The (101) surface of In2AlTe4 (I-42m) (5.7 Å film) was studied in HSE06, where its work function φ equals 3.75 eV. Within r2SCAN, manganese zirconium tungsten oxide (Mn2ZrWO8) (Cmmm) (remark: not the ground state) is found to have a mh* (harmonic average over directions) of 0.687 m0 and a largest atomic spin magnetic moment of 3.469 μ_B. Within PET-OMat-S (machine-learned potential), I incorporated on the Te sublattice in niobium telluride (Nb3Te2) (I4/mmm) (1 of 10 replaced) (remark: doubtful: it includes the strain energy of another functional's geometry) is found to have an energy of substitution of 0.80 eV. Within r2SCAN, Rh incorporated on the Co sublattice (site 2 of 2) in calcium cobalt phosphide (CaCo2P2) (P3_221) (1 of 12 replaced) is found to have an energy of substitution of -0.53 eV. Within r2SCAN+D3(BJ)+SOC, InGa5Te3Se3 (Cm) (remark: doubtful: it includes the strain energy of another functional's geometry) is found to have an E_f of -0.52 eV per atom. Within LDA, yttrium zirconium nitride (YZr3N4) (Cmmm) is found to have a D(E) averaged from about 0.4 eV below to about 0.4 eV above EF of 0.285 states/eV per atom. Within r2SCAN, the (110) surface plane of B2 ScZn (Pm-3m) (11.7 Å thick film) is found to have a work function φ of 3.94 eV. Within SevenNet-0 (machine-learned potential), the (0001) surface plane of intermetallic Ti4Co3 (P6_3/m) (6.3 Å thick film) is found to have a surface energy σ of 1.63 J/m^2. Within PBEsol, a neutral As vacancy defect (site 4 of 7) in ordered GaAs0.875Sb0.125 (Pm) (32 atoms per supercell, pure elements as reference) is found to have a formation energy of 2.80 eV. The (110) surface of MnRuCoSn (F-43m) (6.4 Å film) was studied in MACE-MPA-0 (machine-learned potential), where its surface energy σ equals 1.55 J/m^2. The (001) surface plane of NiSeS (P2_13) (5.7 Å thick film) was studied in HSE06 (remark: doubtful), where its computed bandgap energy equals 1.22 eV. Sb incorporated on the Te sublattice (site 1 of 2) in tin ditelluride (P6_3mc) (1 of 16 replaced) was studied in r2SCAN (remark: doubtful: it includes the strain energy of another functional's geometry), where its energy of substitution equals 0.15 eV. The (0001) surface plane of cesium tantalum bromide (Cs2TaBr6) (P-3m1) (6.3 Å thick film) was studied in r2SCAN+SOC, where its surface energy σ equals 0.05 J/m^2. The (11-20) surface plane of intermetallic CoPd3Ni3 (R3m) (6.5 Å thick film) was studied in PBEsol, where its surface energy σ equals 2.09 J/m^2. Within optPBE-vdW, barium hexafluoridorhodate(IV) (R-3m) is found to have a D(E) averaged from about 0.4 eV below to about 0.4 eV above EF of 0.635 states/eV per atom, a spin polarisation near the Fermi level of -57.25 % and a largest atomic spin magnetic moment of 0.662 μ_B. The (010) surface of MnFeS3 (P21/m) (4.8 Å film) was studied in r2SCAN, where its D(E) averaged from about 0.2 eV below to about 0.2 eV above EF equals 0.243 states/eV per atom, its spin polarisation near the Fermi level equals 96.35 % and its largest atomic spin magnetic moment equals 3.764 μ_B. Within HSE12s, the (110) surface of W4Mo4Cr (Fmmm) (8.0 Å film) (remark: doubtful: it includes the strain energy of another functional's geometry) is found to have a surface energy σ of 3.84 J/m^2. Within r2SCAN+rVV10, Se substituting for Br in a sheet of CaOBr (1 in 8) is found to have an energy of substitution of 2.98 eV. A neutral Ni-on-Ge antisite in LaNiGeN (P4/nmm) (32-atom cell) was studied in r2SCAN, where its maximum atomic displacement in the host lattice equals 0.054 Å. Within PBEsol, a sheet of As2S2Se is found to have an EA of 3.66 eV. The (010) surface plane of barium calcium fluoride (Ba2CaF6) (Immm) (5.9 Å thick film) was studied in optB88-vdW, where its EA equals 2.65 eV. Within PBEsol, a neutral Ge vacancy (site 3 of 3) in SnGe3Si6 (Imm2) (30-atom cell, from the pure elements) (remark: doubtful: a label or description may not fit the structure that was computed) is found to have a formation energy of 1.10 eV. Fe incorporated on the Al sublattice in chalcopyrite copper aluminium disulphide (I-42d) (1 of 8 replaced) was studied in r2SCAN, where its energy of substitution equals 1.91 eV. Fe5Al4Si (P4/mmm) was studied in SevenNet-0 (machine-learned potential), where its softest optical mode frequency at q = 0 (negative if unstable) equals 65.87 cm-1. Within LDA, W2Os4GaSn (P4/mmm) is found to have a D(E) averaged from about 0.4 eV below to about 0.4 eV above EF of 0.720 states/eV per atom. strontium cadmium oxide (Sr2CdO3) (Immm) was studied in PBEsol, where its computed bandgap energy equals 0.74 eV. Within PET-OMat-S (machine-learned potential), intermetallic Ir4Co (R-3m) is found to have a softest optical mode frequency at q = 0 (negative if unstable) of 68.31 cm-1. A substitutional Al impurity (site 1 of 4) in elemental silicon (C2/m) (2.08% Al doping) was studied in r2SCAN, where its lattice parameter a equals 13.87 Å, its unit-cell edge length b equals 3.848 Å, its unit-cell parameter c equals 6.358 Å, its ⟨dNN⟩ (dopant site, 4-fold coordination) equals 2.437 Å and its ΔV/V (per-atom volumes) equals 0.480 %. The neutral H interstitial in zirconium rhodium arsenide (ZrRhAs) (P31m) (cell size N_atoms = 27) was studied in SCAN+rVV10, where its D(E) averaged from about 0.4 eV below to about 0.4 eV above EF equals 0.445 states/eV per atom. Within LDA, Si7Ge2Sn5 (Cm) is found to have a computed occupied-unoccupied gap of 0.000 eV. Within GAM, the (100) surface plane of tantalum gallium carbide (Ta4Ga2C) (Pbam) (7.2 Å thick film) is found to have a computed bandgap energy of 0.00 eV. Within MACE-MPA-0 (machine-learned potential), the (110) surface plane of intermetallic MgSc3Pd2 (P4/mmm) (9.5 Å thick film) is found to have a surface energy σ of 1.02 J/m^2.